At the r2SCAN level, the (001) surface of zirconium monosulfide in C2/m shows a surface energy of 0.83 J/m2.
At the r2SCAN level, the (11-3) surface of Ti2Pd5 in C2/c shows a surface energy of 1.77 J/m2.
According to r2SCAN, the (2̄11) surface of TlGa₉(OH)₁₀F₂₀ in P1̄ (remark: may be polar) has a surface energy of 1.22 J/m2.
According to r2SCAN+rVV10, the (213) surface of Cs₂NaCaH₅ in I4mm has a surface energy of 0.29 J/m2.
At the r2SCAN level, the (11-1) surface of Hf9Ta7N24 in P2 shows a surface energy of 1.44 J/m2.
According to r2SCAN, the (10-14) surface of MgHfAs2 in R-3m has a surface energy of 0.60 J/m2.
According to r2SCAN, the (101̄) surface of YCu₂ScS₄ in Pm has a surface energy of 0.53 J/m2.
At the r2SCAN+rVV10 level, the (100) surface of TlAg₂AlS₄ in I4̄ shows a surface energy of 0.69 J/m2.
At the r2SCAN level, the (321) surface of tetracalcium trialuminate in I4̄3m (remark: may be polar) shows a surface energy of 1.50 J/m2.
According to r2SCAN+rVV10, the (0001) surface of Zr₂S in P6₃/mmc has a surface energy of 1.72 J/m2.
At the r2SCAN level, the (210) surface of ordered ScHf₀.₇₅Zr₀.₂₅Fe₄ in P4̄3m shows a surface energy of 2.45 J/m2.
According to r2SCAN, the (100) surface of C15 YRh₂ has a surface energy of 1.88 J/m2.
At the r2SCAN+U+rVV10 level, the (001) surface of copper(II) nitrate in Pbca shows a surface energy of 0.26 J/m2.
At the r2SCAN+rVV10 level, the (110) surface of Ta₃Ir₄Al₂Sb₃ in P4̄3m shows a surface energy of 2.44 J/m2.
According to r2SCAN, the (001) surface of stannite Cu₂ZnSiTe₄ in I4̄2m (remark: may be polar) has a surface energy of 0.91 J/m2.
At the r2SCAN level, the (010) surface of Sr₂MgTeO₆ in C2/m shows a surface energy of 1.37 J/m2.